## Co2Rh3Ru (C2/m, No. 12), biaxial ε_∥ = +1.2%, (001) plane
PBEsol results
density of states within about 0.2 eV of the Fermi energy: 1.461 states/eV per atom
DOS spin polarization near E_F: -1.27 %
largest local spin magnetic moment μ_spin: 1.267 Bohr magnetons
mean biaxial stress (tension positive): 6.739 GPa

## Ta (Im-3m), +3.38% shear strain between [110] and [001]
revPBE results
density of states within about 0.2 eV of the Fermi energy: 1.384 states/eV per atom
average Fermi velocity: 5.694 10⁵ m/s
E(ε) − E(0): 4.712 meV atom⁻¹
shearing stress: 2.568 GPa